MS-PBEl run on rhombohedral perovskite LaCuO3 (remark: doubtful: it includes the strain energy of another functional's geometry) finished: E_f = -2.0 eV atom⁻¹
MS-B86bl run on SrPdAs (P6_3/mmc), in the SrPdP lattice finished: density of electronic states g(E) within roughly 0.2 eV on either side of the Fermi level = 0.495 states/eV per atom
r²SCAN run on RbLi2SbBr6 (R-3), +1.6% biaxial strain in the (0001) plane finished: lowest optical-branch frequency at the BZ center (negative for an imaginary mode) = 39.22 cm^-1
DD-PBE0+SOC run on AsP3O4F4 (P1) finished: calculated Eg^dir = 7.166 eV
r²SCAN run on GeSiN2O (Cm) finished: shortest N–neighbor distance in the first coordination shell = 1.733 angstrom, largest N–ligand distance in the first coordination shell = 1.841 angstrom
TM run on TiCrRu5Ir (Amm2), pressure: 4 GPa finished: density of electronic states g(E) within roughly 0.2 eV on either side of the Fermi level = 1.026 states/eV per atom
GGA-PBEsol run on ScTiW (Imma) finished: density of electronic states g(E) within roughly 0.2 eV on either side of the Fermi level = 2.033 states/eV per atom, Hill-averaged shear modulus GH = 32.61 GPa, Hill Young's modulus EH = 90.31 GPa, Drude plasma energy ħω_p averaged over directions = 3.839 eV, direction-averaged ρλ = 8.415 10⁻¹⁶ Ω m², Poisson's ratio (Voigt–Reuss–Hill average) = 0.385
GGA-PBEsol run on MgPbSn2Te4 (P2/m), +4.5% biaxial strain in the (001) plane finished: V/N = 32 Å³/atom
HSE06 run on MgHg3S4 (P3m1) finished: lowest optical-branch frequency at the BZ center (negative for an imaginary mode) = 24.47 cm^-1
GGA-PBEsol run on Ba3Sn2PbO9 (P-3m1) finished: Debye temperature ΘD from the average sound velocity = 451.9 K
r²SCAN run on ReRh2 (Cmcm), under biaxial strain of +1% in the (010) plane finished: largest Re–ligand distance in the first coordination shell = 2.730 angstrom, strain along the (010) plane normal = -0.664 %
GGA-PBEsol run on Sr4TiSnO8 (C2/m) finished: mean electronic dielectric constant ε∞ = 4.386, n∞ (orientational average) = 2.094
HISS run on Cu2HgSnS2TeSe (Cm) (remark: doubtful) finished: calculated energy gap = 1.0 eV
vdW-DF3-opt1 run on Ir4Se3SF4 (R3m) finished: directionally averaged hole effective mass (harmonic mean) = 0.770 m₀, ΔH_mix relative to IrSF (R3m) and IrSeF (R3m) = -0.171 meV atom⁻¹
GGA-PBEsol run on ScCu4Al (F-43m) finished: density of electronic states g(E) within roughly 0.2 eV on either side of the Fermi level = 0.176 states/eV per atom, Hill-averaged shear modulus GH = 65.45 GPa, Hill Young's modulus EH = 169.3 GPa, C11 = 201.4 GPa, C12 = 104.1 GPa, C44 = 79.84 GPa
GGA-PBEsol run on NaCdPO4 (I-4), under biaxial strain of -3% in the (100) plane (remark: without LO-TO splitting) finished: ω_max(Γ) = 1010 cm^-1
PET-MAD-S 1.6 (machine-learned potential) run on Au3CuAg2 (C2/m) finished: E_f = 0.0 eV atom⁻¹
WC run on BaMgPd2Zn2 (P-3m1), under biaxial strain of +1% in the (11-20) plane finished: density of electronic states g(E) within roughly 0.2 eV on either side of the Fermi level = 0.404 states/eV per atom, strain energy per atom = 1.060 meV atom⁻¹, mean in-plane normal stress in the tension-positive convention = 0.757 GPa
GGA-PBEsol run on FePd2Al3 (P-3m1) (remark: not the ground state) finished: total magnetic moment per atom = 0.2 Bohr magnetons per atom
PET-OMat-S (machine-learned potential) run on FeNi4 (Immm), +3% biaxial strain in the (100) plane finished: strain energy per atom = 22.40 meV atom⁻¹, mean in-plane normal stress in the tension-positive convention = 10.46 GPa
PBEsol+DMFT run on Ta4Mo5 (P-3m1) finished: calculated energy gap = 0.0 eV
WC run on CrB-type VB finished: density of electronic states g(E) within roughly 0.2 eV on either side of the Fermi level = 0.306 states/eV per atom, mean Fermi velocity ⟨vF⟩ = 3.996 10⁵ m/s
r²SCAN run on Cu3In (Pm-3m) finished: density of electronic states g(E) within roughly 0.2 eV on either side of the Fermi level = 0.276 states/eV per atom, mean Fermi velocity ⟨vF⟩ = 12.01 10⁵ m/s, Drude plasma energy ħω_p averaged over directions = 8.963 eV, direction-averaged ρλ = 7.680 10⁻¹⁶ Ω m²
GGA-PBEsol run on Ta5Ru3 (Cmmm) finished: bulk modulus = 260 GPa